First-principles data

We ran r2SCAN with independent particles and HSE06's gap, at long wavelengths on G-La2Si2O7 (gap: HSE06, wavelength: 265, thickness: 500) and found that its n(0) (IPA) is 1.74 and its Δn(ω→0) in the IPA is 0.002. Experimentally, La2Si2O7 (phase not stated) has a refractive index of 1.752 (at 589 nm, least principal value). When LaVO3 (Pnma) (gap: own, wavelength: 589, thickness: 500) is calculated with r2SCAN+U with independent particles and r2SCAN+U's gap, at long wavelengths, the n(0) (IPA) is 2.54 and the Δn(ω→0) in the IPA is 0.358. When Sr2BiFeO6 (P21/c) (gap: own, wavelength: 589, thickness: 500) is calculated with r2SCAN+U with independent particles and r2SCAN+U's gap, at long wavelengths, the n(0) (IPA) is 2.42 and the Δn(ω→0) in the IPA is 0.066. When hexagonal MgB4O7 (#178) (gap: HSE06, wavelength: 150, thickness: 500) is calculated with r2SCAN+rVV10 with independent particles and HSE06's gap, at long wavelengths, the n(0) (IPA) is 1.66 and the Δn(ω→0) in the IPA is 0.007. We ran r2SCAN with independent particles and G0W0's gap, at long wavelengths on tetragonal ThNI (#129) (gap: G0W0, wavelength: 589, thickness: 500) and found that its n(0) (IPA) is 2.31 and its Δn(ω→0) in the IPA is 0.098. When triclinic Rb5GeO3(NH)(NH2) (#2) (gap: HSE06, wavelength: 589, thickness: 500) is calculated with r2SCAN with independent particles and HSE06's gap, at long wavelengths, the n(0) (IPA) is 1.66 and the Δn(ω→0) in the IPA is 0.032. When tetragonal Nb9O21(AsO4) (#82) (gap: HSE06, wavelength: 589, thickness: 500) is calculated with r2SCAN with independent particles and HSE06's gap, at long wavelengths, the n(0) (IPA) is 2.17 and the Δn(ω→0) in the IPA is 0.022. When triclinic LiSi3BO8 (#1) (gap: HSE06, wavelength: 589, thickness: 500) is calculated with r2SCAN with independent particles and HSE06's gap, at long wavelengths, the n(0) (IPA) is 1.54 and the Δn(ω→0) in the IPA is 0.008. When monoclinic Sr2Bi3RuO12 (#5) (gap: HSE06, wavelength: 589, thickness: 500) is calculated with r2SCAN with independent particles and HSE06's gap, at long wavelengths, the n(0) (IPA) is 2.18 and the Δn(ω→0) in the IPA is 0.277. When tetragonal Al2VO4 (#122) (gap: HSE06, wavelength: 589, thickness: 500) is calculated with r2SCAN with independent particles and HSE06's gap, at long wavelengths, the n(0) (IPA) is 1.92 and the Δn(ω→0) in the IPA is 0.010. We ran r2SCAN with independent particles and HSE06's gap, at long wavelengths on triclinic Zn7Be5Si6O24 (#1) (gap: HSE06, wavelength: 266, thickness: 500) and found that its n(0) (IPA) is 1.66 and its Δn(ω→0) in the IPA is 0.017. We ran r2SCAN with independent particles and HSE06's gap, at long wavelengths on orthorhombic CaBe(CO3)2 (#20) (gap: HSE06, wavelength: 589, thickness: 500) and found that its n(0) (IPA) is 1.52 and its Δn(ω→0) in the IPA is 0.080.